[r²SCAN] glassy InGaZnO4, O atom (bonded to 3 In and 1 Zn at 2.08 to 2.33 Å), defect-free, quenched sample 3 (remark: such values missed their lab check; a learned potential made the glass): quadrupole coupling C_Q of ¹⁷O = 3.38 MHz, field-gradient asymmetry η = 0.34